Computed values

Within LAK on r²SCAN geometries, a Zn atom (neighbours O at 1.88, 1.92, 2.03 and 2.16 Å; nearest metal In at 3.09 Å; 3.86 Å from the defect) at an O vacancy (charge +2; the missing O was bonded to 3 In and 1 Zn; nearest metals In at 2.4 Å, In at 2.6 Å, Zn at 2.8 Å, In at 3.2 Å and Zn at 3.3 Å) in low-density non-crystalline InGaZnO4 (mass density 5.24 g/cm³) (remark: such values missed their lab check; a learned potential made the glass; includes a lasting rearrangement of the glass; the sign means little, as η is near 1) is found to have a ⁶⁷Zn NMR quadrupolar coupling parameter C_Q of 30.2 MHz and a quadrupolar asymmetry parameter ηQ of 0.98.